{"formula": "BaTiS3", "sg": "P3m1", "xc": "SevenNet-l3i5 (machine-learned potential)", "lowest ω_opt(Γ) (< 0 if imaginary) [cm⁻¹]": 78.49}
{"formula": "tetragonal Zr₂CuAl", "sg": "P4/mmm, tetragonal", "xc": "DFT (PBEsol)", "lowest ω_opt(Γ) (< 0 if imaginary) [cm⁻¹]": 121.9}
{"formula": "orthorhombic calcium metaborate (CaB₂O₄)", "sg": "Cccm, orthorhombic", "xc": "DFT (PBEsol)", "lowest ω_opt(Γ) (< 0 if imaginary) [cm⁻¹]": 114.4, "mean electronic dielectric constant ε∞": 3.003, "zero-frequency electronic refractive index (directional average)": 1.733}
{"formula": "Nb2PdTe4", "sg": "C2/m", "xc": "DFT (PBEsol)", "lowest ω_opt(Γ) (< 0 if imaginary) [cm⁻¹]": 48.59}
{"formula": "BaAgAl3", "sg": "I4mm", "xc": "r2SCAN meta-GGA", "lowest ω_opt(Γ) (< 0 if imaginary) [cm⁻¹]": 93.77}
{"formula": "Ru6Pt6CuNi3", "sg": "Fmm2", "xc": "SevenNet-l3i5 (machine-learned potential)", "lowest ω_opt(Γ) (< 0 if imaginary) [cm⁻¹]": 70.22}
{"formula": "orthorhombic TaAu₂", "sg": "Immm, orthorhombic", "xc": "vdW-DF3-opt1", "lowest ω_opt(Γ) (< 0 if imaginary) [cm⁻¹]": 84.36}
{"formula": "orthorhombic ordered Cd₀.₂₅Mg₀.₅Zn₀.₂₅Te", "sg": "Pmm2, orthorhombic", "xc": "PET-OMat-S (machine-learned potential)", "lowest ω_opt(Γ) (< 0 if imaginary) [cm⁻¹]": 35.12}
{"formula": "FeIrSe3", "sg": "Cmc21", "xc": "SevenNet-l3i5 (machine-learned potential)", "lowest ω_opt(Γ) (< 0 if imaginary) [cm⁻¹]": 55.21}
{"formula": "Co3Cu4", "sg": "R3m", "xc": "PET-OMat-S (machine-learned potential)", "lowest ω_opt(Γ) (< 0 if imaginary) [cm⁻¹]": 51.83}
{"formula": "trigonal RuPd₃Co₂", "sg": "P3m1, trigonal", "xc": "PET-OMat-S (machine-learned potential)", "lowest ω_opt(Γ) (< 0 if imaginary) [cm⁻¹]": 51.96}
{"formula": "alpha-yttrium disilicate", "case": "uniaxially strained by +1% along [001], zero transverse strain", "xc": "r2SCAN meta-GGA", "lowest ω_opt(Γ) (< 0 if imaginary) [cm⁻¹]": 53.42, "mean electronic dielectric constant ε∞": 3.278, "zero-frequency electronic refractive index (directional average)": 1.810, "lab value": "unstrained Y2Si2O7 (phase not stated): refractive index 1.731 (at 589 nm, least principal value)"}
{"formula": "LaCo12", "sg": "I4/mmm", "xc": "PET-OMat-S (machine-learned potential)", "lowest ω_opt(Γ) (< 0 if imaginary) [cm⁻¹]": 94.06}
{"formula": "triclinic CH₃F₂NOS", "sg": "P-1, triclinic", "xc": "PET-OMAD-S+D3(BJ) (machine-learned potential)", "lowest ω_opt(Γ) (< 0 if imaginary) [cm⁻¹]": 55.19}
{"formula": "tetragonal LaRhSiP", "sg": "P4/nmm, tetragonal", "xc": "PET-OMat-S (machine-learned potential)", "lowest ω_opt(Γ) (< 0 if imaginary) [cm⁻¹]": 67.84}
{"formula": "orthorhombic PdFeCo₆", "sg": "Cmmm, orthorhombic", "xc": "r2SCAN meta-GGA", "lowest ω_opt(Γ) (< 0 if imaginary) [cm⁻¹]": 77.63}
{"formula": "hcp nickel", "case": "(10-10) biaxial strain, ε = -3%", "xc": "DFT (PBEsol)", "lowest ω_opt(Γ) (< 0 if imaginary) [cm⁻¹]": 154.7}
{"formula": "tetragonal SrPdCuAsSb", "sg": "P4/nmm, tetragonal", "xc": "MACE-MPA-0 (machine-learned potential)", "lowest ω_opt(Γ) (< 0 if imaginary) [cm⁻¹]": 37.26}
{"formula": "rhombohedral ordered Hg₀.₇₅Zn₀.₂₅Se₀.₅Te₀.₅", "sg": "R3m, rhombohedral", "xc": "Stillinger-Weber (force field)", "lowest ω_opt(Γ) (< 0 if imaginary) [cm⁻¹]": 29.27}
{"formula": "hexagonal Ru₆BSi₂", "sg": "P-62m, hexagonal", "xc": "DFT (PBEsol)", "lowest ω_opt(Γ) (< 0 if imaginary) [cm⁻¹]": 104.9}
{"formula": "hexagonal molybdenum phosphide (MoP)", "sg": "P6₃/mmc, hexagonal", "case": "(0001) biaxial strain, ε = -1%", "xc": "DFT-LDA", "lowest ω_opt(Γ) (< 0 if imaginary) [cm⁻¹]": 180.5}
{"formula": "tetragonal ScAgZn₆", "sg": "P4/mmm, tetragonal", "xc": "SevenNet-0 (machine-learned potential)", "remark": "doubtful: it relaxed to a cell whose proportions differ from the given one's by over 8%", "lowest ω_opt(Γ) (< 0 if imaginary) [cm⁻¹]": 39.10}
{"formula": "CsZnP", "sg": "P-6m2", "xc": "optB88-vdW", "lowest ω_opt(Γ) (< 0 if imaginary) [cm⁻¹]": 77.42}
{"formula": "Pt2Cu4Al", "sg": "R3m", "xc": "EAM (force field)", "lowest ω_opt(Γ) (< 0 if imaginary) [cm⁻¹]": 34.58}
{"formula": "LiAgGe2", "sg": "P-6m2", "xc": "DFT (PBEsol)", "lowest ω_opt(Γ) (< 0 if imaginary) [cm⁻¹]": -26.45}
{"formula": "LaTlTe2", "sg": "R-3m", "xc": "optB88-vdW", "lowest ω_opt(Γ) (< 0 if imaginary) [cm⁻¹]": 42.29}
{"formula": "tetragonal MnCoLi₂", "sg": "P4/mmm, tetragonal", "xc": "r2SCAN meta-GGA", "remark": "doubtful", "lowest ω_opt(Γ) (< 0 if imaginary) [cm⁻¹]": 146.9}
{"formula": "trigonal Ca₆SO₂Br₆", "sg": "P-31m, trigonal", "xc": "HSE06+D3(BJ)", "lowest ω_opt(Γ) (< 0 if imaginary) [cm⁻¹]": 59.50}
{"formula": "orthorhombic NbW₂CoAl₂", "sg": "Pmma, orthorhombic", "xc": "DFT (PBEsol)", "lowest ω_opt(Γ) (< 0 if imaginary) [cm⁻¹]": 24.46}
{"formula": "hexagonal SrCu₃Al₂", "sg": "P6/mmm, hexagonal", "xc": "DFT (PBEsol)", "lowest ω_opt(Γ) (< 0 if imaginary) [cm⁻¹]": 38.29}
{"formula": "hexagonal Cu₆In₂BiSb", "sg": "P-6m2, hexagonal", "xc": "MACE-MPA-0 (machine-learned potential)", "lowest ω_opt(Γ) (< 0 if imaginary) [cm⁻¹]": -32.43}
{"formula": "rhombohedral Au₂AsSe", "sg": "R-3m, rhombohedral", "xc": "PET-MAD-S 1.6 (machine-learned potential)", "lowest ω_opt(Γ) (< 0 if imaginary) [cm⁻¹]": -78.74}